Calculated properties

a collision-limit estimate on CCSD(T)//PBE0-D3(BJ) run on gas-phase reaction VCl3(NMe2) → VCl3 + NMe2 (remark: not checked against measurements; the program warned about an electronic state) finished: log10 of the upper limit to the high-pressure-limit rate constant (s⁻¹) at 200 °C = -14.8, log10 of the upper limit to the high-pressure-limit rate constant (s⁻¹) at 300 °C = -8.9, log10 of the upper limit to the high-pressure-limit rate constant (s⁻¹) at 400 °C = -4.8
a collision-limit estimate on CCSD(T)//PBE0-D3(BJ) run on the gas-phase reaction InMe2(OMe) → InMe(OMe) + Me (remark: not checked against measurements) finished: log10 of the upper limit to the high-pressure-limit rate constant (s⁻¹) at 200 °C = -10.2, log10 of the upper limit to the high-pressure-limit rate constant (s⁻¹) at 300 °C = -5.2, log10 of the upper limit to the high-pressure-limit rate constant (s⁻¹) at 400 °C = -1.7
a collision-limit estimate on PBE0-D3(BJ) run on gas-phase reaction SiMe(NMe2)3 → Si(NMe2)3 + Me (remark: not checked against measurements) finished: log10 of the upper limit to the high-pressure-limit rate constant (s⁻¹) at 200 °C = -21.7, log10 of the upper limit to the high-pressure-limit rate constant (s⁻¹) at 300 °C = -14.6, log10 of the upper limit to the high-pressure-limit rate constant (s⁻¹) at 400 °C = -9.6
a collision-limit estimate on r²SCAN-D4//PBE0-D3(BJ) run on gas-phase reaction RuF → Ru + F (remark: not checked against measurements; spin-orbit coupling is treated only roughly) finished: log10 of the upper limit to the high-pressure-limit rate constant (s⁻¹) at 200 °C = -29.9, log10 of the upper limit to the high-pressure-limit rate constant (s⁻¹) at 300 °C = -22.0, log10 of the upper limit to the high-pressure-limit rate constant (s⁻¹) at 400 °C = -16.4
a collision-limit estimate on PBE0-D3(BJ) run on the gas-phase reaction Ti(CF3)(NMe2)3 → Ti(NMe2)3 + CF3 (remark: not checked against measurements) finished: log10 of the upper limit to the high-pressure-limit rate constant (s⁻¹) at 200 °C = -11.8, log10 of the upper limit to the high-pressure-limit rate constant (s⁻¹) at 300 °C = -6.4, log10 of the upper limit to the high-pressure-limit rate constant (s⁻¹) at 400 °C = -2.6
a collision-limit estimate on ωB97M(2)//PBE0-D3(BJ) run on gas-phase reaction RhI → Rh + I (remark: not checked against measurements; spin-orbit coupling is treated only roughly; a ground state's spin is unsure) finished: log10 of the upper limit to the high-pressure-limit rate constant (s⁻¹) at 200 °C = -16.9, log10 of the upper limit to the high-pressure-limit rate constant (s⁻¹) at 300 °C = -11.5, log10 of the upper limit to the high-pressure-limit rate constant (s⁻¹) at 400 °C = -7.6
a collision-limit estimate on ωB97M-V//PBE0-D3(BJ) run on the gas-phase reaction NbF4(hmds) → NbF4 + hmds, hmds: bis(trimethylsilyl)amido (remark: not checked against measurements) finished: log10 of the upper limit to the high-pressure-limit rate constant (s⁻¹) at 200 °C = -19.7, log10 of the upper limit to the high-pressure-limit rate constant (s⁻¹) at 300 °C = -12.5, log10 of the upper limit to the high-pressure-limit rate constant (s⁻¹) at 400 °C = -7.5
a collision-limit estimate on CCSD(T)//PBE0-D3(BJ) run on the gas-phase reaction WOCl4(PH3) → WOCl4 + PH3 (remark: not checked against measurements) finished: log10 of the upper limit to the high-pressure-limit rate constant (s⁻¹) at 200 °C = 12.8
a collision-limit estimate on r²SCAN-D4//PBE0-D3(BJ) run on gas-phase reaction Ir(Me-amd)(C2H4)2 → Ir(Me-amd)(C2H4) + C2H4, Me-amd: N,N'-dimethylacetamidinato (remark: not checked against measurements) finished: log10 of the upper limit to the high-pressure-limit rate constant (s⁻¹) at 200 °C = -5.0, log10 of the upper limit to the high-pressure-limit rate constant (s⁻¹) at 300 °C = -0.9, log10 of the upper limit to the high-pressure-limit rate constant (s⁻¹) at 400 °C = 2.0
a collision-limit estimate on PBE0-D3(BJ) run on gas-phase reaction [LiEt]2 → 2 LiEt (remark: not checked against measurements) finished: log10 of the upper limit to the high-pressure-limit rate constant (s⁻¹) at 200 °C = -3.9, log10 of the upper limit to the high-pressure-limit rate constant (s⁻¹) at 300 °C = 0.0, log10 of the upper limit to the high-pressure-limit rate constant (s⁻¹) at 400 °C = 2.7
a collision-limit estimate on ωB97M-V//PBE0-D3(BJ) run on gas-phase reaction TeHCl → TeH + Cl (remark: not checked against measurements; spin-orbit coupling is treated only roughly) finished: log10 of the upper limit to the high-pressure-limit rate constant (s⁻¹) at 200 °C = -11.6, log10 of the upper limit to the high-pressure-limit rate constant (s⁻¹) at 300 °C = -6.9, log10 of the upper limit to the high-pressure-limit rate constant (s⁻¹) at 400 °C = -3.6
a collision-limit estimate on ωB97M(2)//PBE0-D3(BJ) run on gas-phase reaction YCl2 → YCl + Cl (remark: not checked against measurements) finished: log10 of the upper limit to the high-pressure-limit rate constant (s⁻¹) at 200 °C = -37.6, log10 of the upper limit to the high-pressure-limit rate constant (s⁻¹) at 300 °C = -28.3, log10 of the upper limit to the high-pressure-limit rate constant (s⁻¹) at 400 °C = -21.9
a collision-limit estimate on ωB97M-V//PBE0-D3(BJ) run on gas-phase reaction Ag(NMe2) → Ag + NMe2 (remark: not checked against measurements) finished: log10 of the upper limit to the high-pressure-limit rate constant (s⁻¹) at 200 °C = 3.7, log10 of the upper limit to the high-pressure-limit rate constant (s⁻¹) at 300 °C = 5.9, log10 of the upper limit to the high-pressure-limit rate constant (s⁻¹) at 400 °C = 7.4
a collision-limit estimate on PBE0-D3(BJ) run on the gas-phase reaction TaMe5 → TaMe4 + Me (remark: not checked against measurements) finished: log10 of the upper limit to the high-pressure-limit rate constant (s⁻¹) at 200 °C = -5.8, log10 of the upper limit to the high-pressure-limit rate constant (s⁻¹) at 300 °C = -1.4, log10 of the upper limit to the high-pressure-limit rate constant (s⁻¹) at 400 °C = 1.6
a collision-limit estimate on ωB97M-V//PBE0-D3(BJ) run on gas-phase reaction SiH3(OH) → SiH2(OH) + H (remark: not checked against measurements) finished: log10 of the upper limit to the high-pressure-limit rate constant (s⁻¹) at 200 °C = -26.0, log10 of the upper limit to the high-pressure-limit rate constant (s⁻¹) at 300 °C = -18.5, log10 of the upper limit to the high-pressure-limit rate constant (s⁻¹) at 400 °C = -13.2
a collision-limit estimate on ωB97M(2)//PBE0-D3(BJ) run on gas-phase reaction RhCl(PF3)2 → Rh(PF3)2 + Cl (remark: not checked against measurements) finished: log10 of the upper limit to the high-pressure-limit rate constant (s⁻¹) at 200 °C = -23.6, log10 of the upper limit to the high-pressure-limit rate constant (s⁻¹) at 300 °C = -16.5, log10 of the upper limit to the high-pressure-limit rate constant (s⁻¹) at 400 °C = -11.5